Computed values

tetragonal MgS2Zn in No. 115, Cu_Mg, 1/8 substitution by DFT-r2SCAN → substitution energy E_sub 3.41 eV
GaSn2Sb in I-42d, (110) surface, 9.0 Å film by MS-B86bl (remark: doubtful) → DOS near EF (about ±0.2 eV) 0.172 states/eV per atom
cubic AlMgNi2(110) in No. 225, 4.1 Å thick film by mBEEF (remark: doubtful: it includes the strain energy of another functional's geometry) → surface energy γ 1.42 J/m^2
tetragonal PtSn4(101) in No. 125, 8.5 Å thick film by DFT (LDA) (remark: doubtful: it includes the strain energy of another functional's geometry) → surface energy γ 0.70 J/m^2
γ-Li3PS4, I_S (site 2 of 3), 1/16 substitution by revPBE0 (remark: doubtful) → computed widest DOS gap near the Fermi level EF 2.199 eV
cubic PdYZn4 in No. 216, Cu_Pd, 1/4 substitution by DFT-r2SCAN → cell length a 7.295 Å, avg. dopant–NN distance (16 neighbors) 3.044 Å, ΔV/V (per-atom volumes) 0.112 %
ZrPo in P63/mmc, (10-10) surface, 9.8 Å film by DFT-PBEsol → workfunction 3.63 eV
Ag2HgSnS2Se2 in Fmm2, Ta substituting for Sn, 1 in 4 by DFT-HSE06 → computed widest DOS gap near the Fermi level EF 0.910 eV, computed occupied-unoccupied gap 0.000 eV